DFT results

Compound; System; Method; Shortest B-S distance (center to ligand) [Å]; Longest B-S distance (center to ligand) [Å]; Smallest S-B-S angle [degrees]; Largest S-B-S angle [degrees]
gaseous B(SMe)3⁺; doublet, cation of: tris(methanethiolato)borane; ωB97X-D3(BJ); 1.767; 1.851; 117; 126